DFT results

[OFR2] TiBi [P63/mmc], started as P63/mmc: density of electronic states g(E) within roughly 0.2 eV on either side of the Fermi level = 0.920 states/eV per atom, energy relative to the CsCl-type phase = -142.6 meV per atom
[optB88-vdW] trigonal Pt3Ir2Co5 [P3m1]: density of electronic states g(E) within roughly 0.2 eV on either side of the Fermi level = 1.280 states/eV per atom, near-E_F spin polarization = -17.79 %, largest atomic spin magnetic moment = 1.800 Bohr magnetons
[rSCAN] RuCo2Ni [Cm], +2.25% shear strain between [100] and [010]: density of electronic states g(E) within roughly 0.2 eV on either side of the Fermi level = 1.044 states/eV per atom, mean Fermi velocity ⟨v_F⟩ = 2.815 10⁵ m/s, near-E_F spin polarization = -35.01 %, largest atomic spin magnetic moment = 1.918 Bohr magnetons
[DFT (r2SCAN)] tetragonal neptunium [P4/nmm], ε_biax = +2% in the (001) plane: density of electronic states g(E) within roughly 0.2 eV on either side of the Fermi level = 2.175 states/eV per atom, mean Fermi velocity ⟨v_F⟩ = 2.054 10⁵ m/s, total energy per atom referenced to zero strain = 24.07 meV per atom, half-trace of the in-plane stress tensor (compression negative) = 9.632 GPa